First-principles data

Calculations on Ga4AlBP6 (P3m1, trigonal) with r²SCAN (remark: without LO-TO splitting) yield a highest zone-center phonon frequency of 724 cm⁻¹.